DFT results

Task: estimate the DFT (PBEsol) result for paraelectric LiNbO3 (R-3c).
Answer: bulk modulus 152 GPa
When LiNbO3 (R3c) is measured, the bulk modulus is 112 GPa.

Task: estimate the DFT (PBE) result for Sn<sub>3</sub>SiGe<sub>4</sub> (Cm, monoclinic).
Answer: lattice constant a 15.76 Å, lattice constant b 4.294 Å, lattice constant c 7.405 Å, density 5.031 g/cm³, mean distance to the nearest neighbour 2.545 Å and β of the conventional cell 117.3 °

Q: What does GFN1-xTB (tight binding) give for NbSi<sub>3</sub>C<sub>4</sub> (P-4m2, tetragonal)?
A: The bulk modulus is 170 GPa.

Task: estimate the DFT (PBE) result for Mg<sub>2</sub>PdZn (P4/mmm, tetragonal) (+1% uniaxial deformation along [001]).
Answer: density of states within about 0.2 eV of the Fermi level 0.318 states/eV per atom, energy relative to the unstrained cell 0.370 meV/atom and uniaxial stress, positive in tension 0.557 GPa

Q: What does HSE06@PBE give for YAl<sub>5</sub>N<sub>6</sub> (P3m1, trigonal)?
A: The theoretical band gap is 3.7 eV.

Q: What does MACE-MPA-0 (machine-learned potential) give for PbZnSSe (R3m, rhombohedral) (remark: doubtful: it relaxed to a cell whose proportions differ from the given one's by over 8%)?
A: The formation energy is -0.5 eV/atom.

Q: What does r²SCAN+rVV10 give for B<sub>13</sub>C<sub>2</sub> (R-3m, rhombohedral) (+0.75% isotropic strain within the (10-10) plane)?
A: The density of states within about 0.4 eV of the Fermi level is 0.201 states/eV per atom.

Task: estimate the hybrid DFT (HSE06) result for a sheet of NaSbBr4.
Answer: electron affinity 4.5 eV

Q: What does DFT (PBEsol) give for Ag<sub>2</sub>In<sub>2</sub>Si (Cm, monoclinic)?
A: The density is 8.073 g/cm³, the mean distance to the nearest neighbour is 2.800 Å, the lattice constant a is 9.257 Å, the lattice constant b is 4.114 Å, the lattice constant c is 6.575 Å and the β of the conventional cell is 128.9 °.

Q: What does MACE-MPA-0 (machine-learned potential) give for Tl<sub>3</sub>SbS<sub>3</sub> (R3m, rhombohedral)?
A: The formation energy is -0.3 eV/atom.

Task: estimate the DFT (PBEsol) result for GeSSe (Cc, monoclinic) (uniaxial strain ∥ [001]: -3%, transverse dimensions constant).
Answer: theoretical band gap 1.6 eV

Task: estimate the DFT (PBEsol) result for Ca2SeSO2 (#160).
Answer: formation energy -1.7 eV/atom

Task: estimate the SCAN result for ZrSi2-type HfSi<sub>2</sub> (remark: doubtful: it includes the strain energy of another functional's geometry).
Answer: formation energy -0.5 eV/atom

Task: estimate the DFT (PBE) result for Sr<sub>2</sub>ZrRuO<sub>6</sub> (P4/mmm, tetragonal) (under 8 GPa) (remark: doubtful).
Answer: density of states within about 0.2 eV of the Fermi level 0.365 states/eV per atom and largest spin moment on one atom 1.013 μB

Task: estimate the DFT (PBEsol) result for Hf<sub>2</sub>Zr<sub>2</sub>CN<sub>3</sub> (R3m, rhombohedral).
Answer: density of states within about 0.2 eV of the Fermi level 0.282 states/eV per atom

Q: What does PET-OMat-S (machine-learned potential) give for Nb<sub>4</sub>CrN<sub>5</sub> (C2/m, monoclinic)?
A: The shear modulus (Hill average) is 97.25 GPa, the Young's modulus (Hill average) is 258.3 GPa, the Poisson's ratio (Hill average) is 0.328, the longitudinal speed of sound in a polycrystal is 7.021 km/s, the transverse speed of sound in a polycrystal is 3.552 km/s and the elastic Debye temperature is 539.1 K.

Q: What does MACE-MPA-0 (machine-learned potential) give for Ti<sub>4</sub>V<sub>4</sub>CN<sub>7</sub> (Amm2, orthorhombic)?
A: The shear modulus (Hill average) is 140.6 GPa, the Young's modulus (Hill average) is 358.2 GPa, the Poisson's ratio (Hill average) is 0.274, the longitudinal speed of sound in a polycrystal is 8.842 km/s, the transverse speed of sound in a polycrystal is 4.933 km/s and the elastic Debye temperature is 783.8 K.

Task: estimate the DFT (PBE) result for Ca4BiNbS8 (C2/m) (remark: without LO-TO splitting).
Answer: highest zone-center phonon 360 cm-1

Task: estimate the GW (G0W0@PBE) result for Ga<sub>3</sub>AlP<sub>4</sub> (Amm2, orthorhombic) (-1.5% isotropic strain within the (001) plane).
Answer: theoretical smallest direct gap 2.209 eV

Q: What does DFT (r2SCAN) give for YIn4N5 (Immm)?
A: The theoretical smallest direct gap is 0.394 eV.

Q: What does DFT-LDA give for GaAlO<sub>3</sub> (R-3, rhombohedral) (uniaxial strain ∥ [0001]: +2.4%, transverse dimensions constant)?
A: The hole mass (harmonic mean over directions) is 1.605 m_e.

Q: What does DFT (PBEsol) give for CaBe<sub>3</sub>O<sub>4</sub> (P-62c, hexagonal)?
A: The volume is 10 Å³/atom.

Q: What does MACE-MPA-0 (machine-learned potential) give for ordered In$_{0.25}$Ga$_{0.25}$Al$_{0.5}$Sb (No. 156) (P3m1 site ordering, fraction of unlike pairs = 30%)?
A: The volume is 31 Å³/atom.

Task: estimate the DFT (r2SCAN) result for Sc<sub>2</sub>YInO<sub>6</sub> (R3, rhombohedral) (+1% isotropic strain within the (0001) plane).
Answer: lattice constant a 5.553 Å, lattice constant c 14.35 Å, density 5.065 g/cm³, mean distance to the nearest neighbour 2.106 Å, shortest distance from Sc to its first shell of neighbours 2.073 Å and longest distance from Sc to its first shell of neighbours 2.219 Å